First-principles data

Calculations on GaIn2P3 (space group Imm2) with DFT (LDA) yield a V/N of 22.9 Å³ per atom.